Calculated properties

According to PET-OMAD-S (machine-learned potential), TaZr2C2N (P3m1) has an energy of formation of -1.18 eV per atom.